α-cristobalite SiO2(101) with 4.9 single silanols per nm², band of the O-H stretch of OH bonded to Zr (one mode per cell) at the reacting site after the step Zr-O-H* + HfCl4 → Zr-O-HfCl3* + HCl (earlier: ZrCl4 binds at O-H and loses Cl as HCl, then H2O replaces the grafted group's Cl with OH, releasing HCl (three times)), 1.6 nm² cell; DFT (PBEsol) (remark: not checked against measurements; the product may have lower forms; rough, from few k-points); in-plane infrared intensity I_x + I_y per cell 170 km/mol